{"formula": "Pd5SrSb2", "sg": "Immm", "xc": "r²SCAN", "palladium 4d occupation number per atom": 9.4, "Pd 4d-band center vs. EF (occupied states) [eV]": -2.93, "antimony 5s occupation number per atom": 1.6, "Sb 5s-band center vs. EF (occupied states) [eV]": -10.15, "antimony 5p occupation number per atom": 3.5, "Sb 5p-band center vs. EF (occupied states) [eV]": -3.91}
{"formula": "Ag2BiInS4", "sg": "Pmn21", "xc": "r2SCAN + SOC", "spin splitting of the valence band [meV]": 0.00, "valence-band spin-splitting constant [eV Å]": 0.06, "spin splitting ΔCB [meV]": 32}
{"formula": "Li5ReO5", "sg": "C2/m", "xc": "r2SCAN shifted to the HSE06 gap", "theoretical energy difference ΔE (absorption onset minus band gap) [eV]": 0.23, "direct absorption onset at α = 10 μm⁻¹ [eV]": 2.82, "direct optical absorption coefficient α at λ = 589 nm [per μm]": 1.7, "limiting efficiency of a 0.5-micrometre-thick solar cell based on the direct absorption spectrum [%]": 23.5}
{"formula": "LaMn4Am3O12", "sg": "Pm", "xc": "r2SCAN+U", "modulus of the Mn atomic spin moment with SO coupling [Bohr magnetons]": 3.36, "modulus of the Am atomic spin moment with SO coupling [Bohr magnetons]": 5.19, "total spin mag. moment incl. SO coupling [μB per formula unit]": 1.25}
{"formula": "MoY2O6", "sg": "P42/mnm", "xc": "r²SCAN", "effective mass of electrons [mₑ]": 2.50}
{"formula": "C14H12Br2O6Zn", "sg": "C2/c", "xc": "HSE", "theoretical direct band gap [eV]": 4.42, "theoretical Eg^SOC [eV]": 4.41}
{"formula": "Ag2Mg3La2", "sg": "C2/m", "xc": "r²SCAN", "density of states at the Fermi energy [per eV per atom]": 0.74}
{"formula": "CeNaKBr6", "sg": "P42nm", "xc": "r2SCAN+rVV10 shifted to the HSE06 gap", "long-wavelength index of refraction": 1.83, "ion-clamped dielectric constant": 3.34, "n(589 nm)": 1.96, "static electronic birefringence": 0.015, "double refraction for 589 nm light": 0.010, "direct absorption onset at α = 1 μm⁻¹ [eV]": 2.49}
{"formula": "WGd3B7", "sg": "Cmcm", "xc": "r²SCAN", "tungsten electric field gradient (Vzz) [×10²¹ V/m²]": 21.6, "asymmetry parameter of the electric field gradient at W": 0.02}
{"formula": "PdCoLaAs2", "sg": "P4/nmm", "xc": "r²SCAN", "volume [Å³/atom]": 17.9}
{"formula": "HoTiGe", "sg": "P4/nmm", "xc": "r²SCAN", "titanium electric field gradient (Vzz) [×10²¹ V/m²]": -0.43, "asymmetry parameter of the electric field gradient at Ti": 0.00, "magnitude of the Ti quadrupole coupling constant [MHz]": 2.55, "frequency of the uppermost Ti NQR line [MHz]": 0.547, "germanium electric field gradient (Vzz) [×10²¹ V/m²]": 1.39, "asymmetry parameter of the electric field gradient at Ge": 0.00}
{"formula": "C12H17Cl2N2O3Re", "sg": "P1", "xc": "r2SCAN+rVV10 shifted to the HSE06 gap", "refractive index at 589 nm at 22° to the c axis": 1.72, "principal refractive index at 589 nm (29° from a)": 1.79, "real part of the refractive index at 589 nm with the electric field 50° off the b axis": 1.80}
{"formula": "Ag2GeSbSe4", "sg": "Pmn21", "xc": "r2SCAN+rVV10", "average net Bader charge per Ag atom [e]": 0.40, "average net Bader charge per Ge atom [e]": 0.72, "average net Bader charge per Sb atom [e]": 0.95, "average net Bader charge per Se atom [e]": -0.62}
{"formula": "C7H9NOS", "sg": "P21/c", "xc": "r2SCAN+rVV10", "volume [Å³/atom]": 9.5}
{"formula": "DyAsS", "sg": "Pnma", "xc": "r²SCAN", "average net Bader charge per Dy atom [e]": 1.87, "average net Bader charge per As atom [e]": -0.54, "average net Bader charge per S atom [e]": -1.32}
{"formula": "C14H15BrN2O4", "sg": "P21", "xc": "r2SCAN+rVV10", "effective mass of electrons [mₑ]": 2.70}
{"formula": "Cr3FePd12", "sg": "P4/mmm", "xc": "r²SCAN", "enthalpy of formation [eV per atom]": -0.15}
{"formula": "Zn8Au5Pt", "sg": "I-4", "xc": "r²SCAN", "width of the photon-energy range with hyperbolic dispersion [eV]": 0.00, "mean imaginary part of the interband dielectric function from 800 to 2500 nm": 75}
{"formula": "Cs2RbTl3Br6", "sg": "C2/m", "xc": "r2SCAN+rVV10", "hole effective mass along b [mₑ]": 2.2, "hole effective mass along c [mₑ]": 2.2, "effective mass of holes normal to the (100) plane [mₑ]": 11}
{"formula": "Ti4CO", "sg": "I41md", "xc": "r²SCAN", "bulk modulus B [GPa]": 196}
{"formula": "RuSbO4", "sg": "P2/c", "xc": "r²SCAN", "effective mass of electrons [mₑ]": 4.10}
{"formula": "MnSrPoO6", "sg": "P312", "xc": "r²SCAN", "effective mass of conduction electrons within the a–b plane [mₑ]": 0.86, "electron m* (∥ c) [mₑ]": 2.1}
{"formula": "PaCs5O6", "sg": "C2/m", "xc": "r2SCAN+rVV10", "net spin moment [μB per atom]": 0.17}
{"formula": "HgKSb", "sg": "P63/mmc", "xc": "r2SCAN+rVV10", "L* value": 71, "CIELAB a*": -6, "CIELAB b*": -4, "chroma in the CIE L*a*b* colour space": 7}
{"formula": "AuFrPo", "sg": "Pmma", "xc": "r2SCAN+rVV10", "hole effective mass along b [mₑ]": 0.56, "hole effective mass along c [mₑ]": 0.68, "hole effective mass along [100] [mₑ]": 0.76}
{"formula": "Sn4Pt3NiBa2", "sg": "P-4m2", "xc": "r²SCAN", "tin 5s occupation number per atom": 1.5, "Sn 5s-band center vs. EF (occupied states) [eV]": -7.52, "tin 5p occupation number per atom": 2.9, "Sn 5p-band center vs. EF (occupied states) [eV]": -2.99}
{"formula": "Pb3BaBr4F4", "sg": "P4mm", "xc": "r2SCAN shifted to the HSE06 gap", "direct absorption onset at α = 1 μm⁻¹ [eV]": 4.71, "theoretical energy difference ΔE (absorption onset minus band gap) [eV]": 0.80, "direct absorption onset at α = 10 μm⁻¹ [eV]": 4.87, "direct optical absorption coefficient α at λ = 589 nm [per μm]": 0.00, "limiting efficiency of a 0.5-micrometre-thick solar cell based on the direct absorption spectrum [%]": 0.0}
{"formula": "Mn8Ca5O13", "sg": "R3m", "xc": "r2SCAN+U", "closest Mn–O contact distance [Å]": 2.25, "closest Ca–O contact distance [Å]": 2.34}
{"formula": "Al4Ru", "sg": "Cm", "xc": "r²SCAN", "interband imaginary permittivity ε″ at 3 eV": 22, "interband imaginary permittivity ε″ at 5 eV": 14}
{"formula": "C15H13Cl2NOS", "sg": "P-1", "xc": "r2SCAN+rVV10", "enthalpy of formation [eV per atom]": -0.06}
{"formula": "Sr2Ba2Sb2O", "sg": "I4/mmm", "xc": "r2SCAN+rVV10", "E_above_hull [meV/atom]": 0.0, "E_coh [eV per atom]": 4.28, "ρ_calc [g/cc]": 5.15, "formation energy with SOC [eV per atom]": -1.884}
{"formula": "InY6Se3S2", "sg": "C2/m", "xc": "r²SCAN", "magnitude of the S quadrupole coupling constant [MHz]": 1.27, "frequency of the uppermost S NQR line [MHz]": 0.723}